Calculated properties

* Ba2AgO2F (space group R-3m): r²SCAN calculated E_gap 3.06 eV
* TaP (space group I41md), -1.2% uniaxial strain along [001]: PBEsol V/N 15.4 A^3/atom
* TiVMoCo (space group F-43m): LDA density of states within about 0.2 eV of the Fermi energy 0.651 states/eV per atom, ⟨v_F⟩ 2.535 10⁵ m/s
* ZrSiO4 (space group P63mc): r²SCAN wavenumber of the lowest-lying optical phonon at the Brillouin zone centre (negative if imaginary) 17.62 cm^-1
* Ba2TaVN6 (space group Amm2): HSE12s (remark: doubtful: the cell and its end members may not have kept one structure) mixing energy relative to BaVN3 and BaTaN3 in the Cmcm structure 14.60 meV atom⁻¹
* Li2CdI4 (space group P-42m), +1.2% biaxial strain in the (001) plane: r²SCAN energy difference ΔE with respect to the unstrained lattice 0.328 meV atom⁻¹, mean in-plane stress (negative in compression) 0.113 GPa
* TaWTi2Si4 (space group Pmm2): optB88-vdW density of states within about 0.2 eV of the Fermi energy 0.477 states/eV per atom
* NiPdZn10 (space group C2/m): r²SCAN V/N 13.5 A^3/atom
* Ag2ZnSnS3Te (space group Cm): HSE06 V/N 25.2 A^3/atom
* NiRu3Co4 (space group C222): RPA@PBEsol (remark: doubtful: it includes the strain energy of another functional's geometry) E_form 0.14 eV per atom
* WAl2Cu (space group P4/mmm), on the lattice of WPt2Cu: SG4 density of states within about 0.2 eV of the Fermi energy 0.534 states/eV per atom
* antiperovskite Gd3AlC: optB88-vdW+U+SOC density of states within about 0.2 eV of the Fermi energy 0.518 states/eV per atom, highest spin moment of any atom 6.862 Bohr magnetons, largest magnitude of the atomic orbital moment μ_L 0.005 Bohr magnetons
* Pb5C4Ge (space group I-4m2), (001) in-plane biaxial strain of -0.5%: TPSS density of states within about 0.2 eV of the Fermi energy 0.139 states/eV per atom
* CaY2Cu2Au (space group I4mm): r²SCAN E_form -0.41 eV per atom
* InFeB2O6 (space group R-3): MACE-MPA-0 (machine-learned potential) (remark: not the ground state) VRH shear modulus G 74.73 GPa, VRH Young's modulus 192.6 GPa, C11 319.7 GPa, C12 125.2 GPa, C13 90.24 GPa, C33 182.7 GPa
* CaZr2Pd2 (space group I4/mmm): HISS wavenumber of the lowest-lying optical phonon at the Brillouin zone centre (negative if imaginary) 117.4 cm^-1
* Cs2CdSnCl6 (space group Fm-3m): r²SCAN reciprocal of the direction-averaged inverse hole effective mass 0.606 m₀
* MgCdZn2O4 (space group I-4m2), +3% equibiaxial strain in (001), other strain components zero: PBEsol calculated min. direct gap 1.662 eV
* Hf5ZrO6 (space group P-6), applied [1-100]–[0001] shear of +4.5%: PBEsol wavenumber of the lowest-lying optical phonon at the Brillouin zone centre (negative if imaginary) 128.4 cm^-1
* Pb2ZnO2I2 (space group C2/m): r2SCAN+rVV10 crystallographic density D_x 7.611 g/cm^3, average nearest-neighbour interatomic distance 2.359 Å, lattice parameter along the a axis 11.80 Å, b lattice parameter 4.025 Å, unit cell dimension c 8.260 Å, conventional unit-cell parameter β 121.6 °
* VFe4AlSi2 (space group R-3m), (10-10) in-plane biaxial strain of -1.5%: HISS V/N 10.1 A^3/atom
* Zr3N2 (space group R-3m), uniaxial ε_[1-100] = +2.4%, ε_⊥ = 0: PBEsol density of states within about 0.2 eV of the Fermi energy 0.582 states/eV per atom, energy difference ΔE with respect to the unstrained lattice 8.731 meV atom⁻¹, σ (uniaxial, tension positive) 8.019 GPa
* In4NAs3 (space group R3m): optB88-vdW V/N 26.5 A^3/atom
* V3Cr (space group Fm-3m), same cell size and shape as V3Mo: r²SCAN (remark: doubtful) DOS spin polarization near E_F -36.05 %, highest spin moment of any atom 1.586 Bohr magnetons